We ran r²SCAN on a Cd dopant on an In site (CdIn) (site 2 of 2) in indium aluminum arsenide InAl2As3 (space group P1, No. 1) (1 out of 4) and found that its unit cell dimension a is 4.062 angstrom, its unit cell dimension b is 7.166 angstrom, its c-axis length is 10.91 angstrom, its mean dopant–neighbour distance over the 4 closest atoms is 2.605 angstrom and its relative change in volume per atom is -0.286 %.

When a neutral Pd vacancy (site 2 of 5) in Mg3Pd12Al (space group P4/mmm) (32-atom cell) is calculated with r2SCAN+SOC, the density of states N(E) averaged over approximately EF ± 0.4 eV is 0.749 states/eV per atom.

When the (110) surface of MoPAs (space group C2/m) (11.8 Å film) is calculated with r²SCAN, the work function φ is 4.80 eV.

When a neutral S self-interstitial (S_i) in Y2SiS (space group I41/amd, No. 141) (32 atoms per supercell) is calculated with r2SCAN+SOC, the density of states N(E) averaged over approximately EF ± 0.4 eV is 0.207 states/eV per atom.

When a Sc dopant on a Ga site (ScGa) (site 2 of 2) in gamma-gallium monoselenide (1 out of 14) is calculated with vdW-DF-C09 (remark: doubtful: it includes the strain energy of another functional's geometry), the substitution energy is -1.02 eV.

When a K dopant on a Ba site (KBa) (site 1 of 2) in six-layer hexagonal barium ruthenium trioxide (1 out of 6) is calculated with r²SCAN, the substitution energy is 3.11 eV.

When a neutral Se vacancy (VSe) (next to 2 Co and 2 Ti) in titanium cobalt selenide TiCo2Se3 (space group P21/m, No. 11) (24 atoms per supercell) is calculated with rVV10, the density of states N(E) averaged over approximately EF ± 0.4 eV is 0.919 states/eV per atom, the near-EF spin polarization is -17.14 %, the cell spin magnetic moment is 7.214 μB and the largest on-site spin moment is 1.203 μB.

When a slab model of the (10-11) surface of aluminium (Al) (≈11-Å-thick layer) is calculated with BEEF-vdW, the work function φ is 4.31 eV.